Computed values

Compound  System  Theory  Remark  Defect energy offset between the two domains, magnitude [eV]
substitutional aluminum at the Zr site in the 180° polarization domain wall lying on (100) in Pca2_1 ZrO₂  unflipped tetragonal distortion, zero polar-layer shift across the wall, q = -1, defect at x = 0, y = 0, z = 0 of the nonpolar parent cell, areal density 1/(51 Å²) on the wall  HSE06 on r²SCAN+rVV10 geometries  not checked against measurements; uncorrected for its images' field, which can attract the wall  0.008
proton bound to O at the head-to-tail 90° domain wall on (011) in polar orthorhombic (Pca21) Hf0.5Zr0.5O2  a twin that exchanges b and c, by the operation (a,c,b), cations ordered in planes that alternate along a, charge +1, defect at (0.25, 0.75, 0.75) of the non-polar parent's cell, 3-fold O site, one defect per 75 Å² of wall  r²SCAN on r²SCAN+rVV10 geometries  not checked against measurements; the periodic cell distorts the wall's potential step; uncorrected for its images' field, which can attract the wall  0.000